Computed values

We ran HSE06 on r²SCAN+rVV10 geometries on vacancy-compensated P21/c HfO2 with 12.5 cation% Al and 3.12% of the O sites empty (dopants filling adjacent cation layers in sequence, layer normal along c of the polar phase) (variable-cell relaxation to zero stress, Hf28Al4O62 supercell) (remark: not checked against measurements) and found that its calculated band gap (counting any defect levels) is 5.9 eV.